DFT results

Task: estimate the r2SCAN on HSE06 geometries result for Au on Si's site next to C on Si's site in diamond cubic Si [Fd-3m] (charge -1, spin 1, about C3v symmetry, nucleus: Si with 4 Si at 2.35 to 2.37 Å, 3.82 Å from the atom with the most spin, mean of 6 alike) (remark: the isotropic part lacks core polarization).
Answer: isotropic hyperfine constant a(²⁹Si) -12.2 MHz and anisotropic ²⁹Si hyperfine constant b (A∥ = a + 2b) -1.80 MHz

Task: estimate the r2SCAN on HSE06 geometries result for a Si vacancy defect adjacent to a Cl dopant on a C site in 4H-SiC (4H polytype, charge +1, spin 1, on the hexagonal site of Si and the quasi-cubic site of C, about Cs symmetry, nucleus: Si with 4 C at 1.83 to 1.91 Å, 1.83 Å from the atom with the most spin, mean of 2 alike) (remark: the isotropic part lacks core polarization).
Answer: isotropic hyperfine constant a(²⁹Si) 13.4 MHz and anisotropic ²⁹Si hyperfine constant b (A∥ = a + 2b) -0.12 MHz